| crystal | space group | observed | theory | result |
|---|---|---|---|---|
| rhenium trioxide | Fd3̄m, #227 | ReO3 (cubic, Pm-3m): shear modulus 110.4 GPa (300 K, Hill average from single-crystal elastic constants, ultrasonic pulse) | PBE | shear modulus G 95 GPa; elastic modulus 228 GPa |
| EuB₂O₃F₂ | P2₁, #4 | - | r2SCAN | density ρ 5.43 g/cm³; energy relative to competing phases 30 meV per atom; cohesive energy 6.24 eV/atom |
| MnVO₄ | C2/c, #15 | - | r²SCAN+U+rVV10 | calculated electronic band gap 1.31 eV |
| ScTiCu₂ | P4/mmm, #123 | - | PBE | density ρ 5.73 g/cm³; cohesive energy 4.27 eV/atom; DOS(EF) 0.82 per eV per atom |